DFT results

W$_2$Nb$_2$Ge$_3$Si$_5$ (P4mm) was studied in optB88-vdW, where its density of states within about 0.4 eV of the Fermi energy equals 0.285 states/eV per atom.